First-principles data

Task: estimate the DFT-PBEsol result for a (1 0 0)-oriented Sc₅InN₆ surface (space group C2/m, #12) (9.5 Å thick film).
Answer: surface formation energy 2.8 J m-2

Q: What does PET-OMat-S (machine-learned potential) give for a (1 0 0)-oriented MnCoAs surface (space group Pmm2, #25) (12.4 Å thick film)?
A: The surface formation energy is 1.1 J m-2.

Task: estimate the DFT-PBE result for a (112̄0)-oriented NiCuAl₃ surface (space group P3m1, #156) (8.1 Å thick film) (remark: doubtful: it includes the strain energy of another functional's geometry).
Answer: surface formation energy 1.3 J m-2

Task: estimate the DFT-PBE result for the (10-10) surface of PbS (space group P63mc) (7.1 Å film).
Answer: surface formation energy 0.2 J m-2

Task: estimate the DFT-PBEsol result for the (11-20) surface of Pb2SSe (space group P3m1) (10.1 Å film).
Answer: surface formation energy 0.2 J m-2

Task: estimate the MACE-MPA-0 (machine-learned potential) result for a (1 0 0)-oriented Li₃Mg₂ surface (space group C2/m, #12) (21.6 Å thick film).
Answer: surface formation energy 0.7 J m-2

Task: estimate the DFT-r2SCAN result for a (101̄0)-oriented Zr₂InC MAX phase surface (space group P6₃/mmc, #194) (8.7 Å thick film) (remark: doubtful: it includes the strain energy of another functional's geometry).
Answer: surface formation energy 2.3 J m-2

Task: estimate the PBE+D3(BJ) result for the (110) surface of antifluorite K2O (space group Fm-3m) (4.5 Å film) (remark: doubtful: it includes the strain energy of another functional's geometry).
Answer: surface formation energy 0.4 J m-2

Q: What does PET-OMAD-S (machine-learned potential) give for a (0 0 1)-oriented Ta₆Mo surface (space group C2/m, #12) (21.7 Å thick film)?
A: The surface formation energy is 2.9 J m-2.

Q: What does PET-OMat-S (machine-learned potential) give for a (112̄0)-oriented TiAlN₂ surface (space group P3m1, #156) (6.3 Å thick film)?
A: The surface formation energy is 1.6 J m-2.

Q: What does PET-OMat-S (machine-learned potential) give for a (1 0 0)-oriented Fe₅Ni₂ surface (space group C2/m, #12) (4.1 Å thick film)?
A: The surface formation energy is 2.3 J m-2.

Q: What does DFT (LDA) give for the (001) surface of AgCu2Sn (space group Cmcm) (8.8 Å film) (remark: doubtful: it includes the strain energy of another functional's geometry)?
A: The surface formation energy is 1.1 J m-2.

Task: estimate the DFT-r2SCAN result for a (112̄0)-oriented Tl₃Br₂I surface (space group P6̄m2, #187) (6.8 Å thick film) (remark: doubtful: it includes the strain energy of another functional's geometry).
Answer: surface formation energy 0.2 J m-2

Task: estimate the DFT (LDA) result for the (010) surface of CsNC (space group Amm2) (14.4 Å film) (remark: doubtful: it includes the strain energy of another functional's geometry).
Answer: surface formation energy 0.2 J m-2

Q: What does DFT (LDA) give for a (1 0 0)-oriented D022 ZrAl₃ surface (space group I4/mmm, #139) (4.0 Å thick film)?
A: The surface formation energy is 1.9 J m-2.

Task: estimate the MACE-MPA-0 (machine-learned potential) result for a (1 0 0)-oriented YbBiSb surface (space group Amm2, #38) (11.4 Å thick film).
Answer: surface formation energy 0.6 J m-2

Task: estimate the DFT-PBEsol result for a (112̄0)-oriented CSi₃ surface (space group R3m, #160) (6.6 Å thick film).
Answer: surface formation energy 1.1 J m-2

Task: estimate the DFT-PBEsol result for a (1 0 0)-oriented B31 NiSi surface (10.2 Å thick film).
Answer: surface formation energy 2.4 J m-2

Task: estimate the MACE-MPA-0 (machine-learned potential) result for the (100) surface of GaBP2 (space group P-4m2) (5.3 Å film).
Answer: surface formation energy 0.8 J m-2

Q: What does DFT-PBE give for a (112̄0)-oriented Al₂BAs₃ surface (space group P3m1, #156) (7.6 Å thick film) (remark: doubtful: it includes the strain energy of another functional's geometry)?
A: The surface formation energy is 0.5 J m-2.

Q: What does r²SCAN+D3(BJ)+SOC give for the (11-20) surface of Sn5C4Ge (space group R3m) (3.7 Å film) (remark: doubtful: it includes the strain energy of another functional's geometry)?
A: The surface formation energy is 1.1 J m-2.

Q: What does DFT (LDA) give for a (1 0 0)-oriented Ti₂Mo₃ surface (space group C2/m, #12) (19.0 Å thick film) (remark: doubtful: it includes the strain energy of another functional's geometry)?
A: The surface formation energy is 2.6 J m-2.

Task: estimate the r²SCAN+D4 result for a (1 1 0)-oriented chalcopyrite AgGaS₂ surface (space group I4̄2d, #122) (10.0 Å thick film).
Answer: surface formation energy 0.6 J m-2

Q: What does DFT-PBE give for a (0 1 0)-oriented Al₄P₂AsSb surface (space group Cm, #8) (8.1 Å thick film)?
A: The surface formation energy is 0.6 J m-2.

Task: estimate the DFT-PBE result for a (0 0 1)-oriented CoSbS surface (space group P2₁3, #198) (8.8 Å thick film).
Answer: surface formation energy 0.8 J m-2

Q: What does DFT-PBEsol give for a (0 0 1)-oriented Ru₂Rh surface (space group Cmcm, #63) (6.4 Å thick film)?
A: The surface formation energy is 2.8 J m-2.

Task: estimate the RPBE result for a (0 0 1)-oriented ZrHfO₄ surface (space group P2/c, #13) (10.6 Å thick film) (remark: doubtful: it includes the strain energy of another functional's geometry).
Answer: surface formation energy 1.0 J m-2

Q: What does DFT-PBE give for a (1 0 0)-oriented Ta₂WMo₂ surface (space group C2/m, #12) (19.6 Å thick film)?
A: The surface formation energy is 2.9 J m-2.

Q: What does MACE-MPA-0 (machine-learned potential) give for a (1 1 0)-oriented CoNiB surface (space group Fmmm, #69) (7.2 Å thick film)?
A: The surface formation energy is 2.9 J m-2.

Q: What does DFT-r2SCAN give for a (1 1 0)-oriented RhPtAl₂ surface (space group P4/mmm, #123) (6.6 Å thick film) (remark: doubtful: it includes the strain energy of another functional's geometry)?
A: The surface formation energy is 1.4 J m-2.

Q: What does DFT (LDA) give for the (11-20) surface of TaP (space group P-6m2) (11.6 Å film) (remark: doubtful: it includes the strain energy of another functional's geometry)?
A: The surface formation energy is 2.9 J m-2.

Q: What does DFT-r2SCAN give for a (0 0 1)-oriented rock-salt MgSe surface (space group Fm3̄m, #225) (16.3 Å thick film)?
A: The surface formation energy is 0.4 J m-2.